DFT results

crystal & system & theory & remark & elastic constant C11 [GPa] & elastic constant C22 [GPa] & elastic constant C33 [GPa] & elastic constant C23 [GPa] & elastic constant C13 [GPa] & elastic constant C12 [GPa] \\
\hline
Ca/Mo co-substituted Pca2₁ HfO₂ (Ca on 3.12% of cation sites, Mo on 3.12% of cation sites) & stress-free, one quasi-random Hf30CaMoO64 cell, single domain, axis 1 the long one and 3 along the polarization as counted from fluorite & DFT-PBEsol & not checked against measurements & 355 & 380 & 370 & 125 & 107 & 137 \\
Mg/Mo co-substituted Pca2₁ HfO₂ (Mg on 6.25% of cation sites, Mo on 6.25% of cation sites) & stress-free, one quasi-random Hf28Mg2Mo2O64 cell, single domain, axis 1 the long one and 3 along the polarization as counted from fluorite & DFT (LDA) & not checked against measurements & 386 & 392 & 381 & 130 & 117 & 152 \\
polar orthorhombic (Pca21) HfO2 with Mg on 3.12% of the cation sites, compensating vacancies on 1.56% of the O sites and uncompensated vacancies on 3.12% of the O sites & stress-free, one quasi-random Hf31MgO61 cell, single domain, axis 1 the long one and 3 along the polarization as counted from fluorite & DFT-PBEsol & not checked against measurements & 361 & 369 & 364 & 126 & 114 & 144 \\
La,H-codoped polar orthorhombic HfO₂ (Pca2₁) with La on 6.25% of cation sites and H on 3.12% of anion sites & stress-free, one quasi-random Hf30La2O62H2 cell, single domain, axis 1 the long one and 3 along the polarization as counted from fluorite & DFT (LDA) & not checked against measurements & 393 & 388 & 375 & 136 & 127 & 162 \\
polar orthorhombic (Pca21) HfO₂ with Lu on 6.25% of the cation sites and compensating vacancies on 1.56% of the O sites & (111) film at 0% biaxial strain, one quasi-random Hf30Lu2O63 cell, single domain, axis 1 the long one and 3 along the polarization as counted from fluorite & DFT-PBEsol & not checked against measurements & 375 & 383 & 383 & 129 & 118 & 150 \\
polar orthorhombic (Pca21) HfO₂ with Ba on 6.25% of the cation sites and compensating vacancies on 3.12% of the O sites & (111) film at +2% biaxial strain, one quasi-random Hf30Ba2O62 cell, single domain, axis 1 the long one and 3 along the polarization as counted from fluorite & DFT-PBEsol & not checked against measurements; the polar phase is strongly distorted & 262 & 319 & 340 & 93 & 76 & 86 \\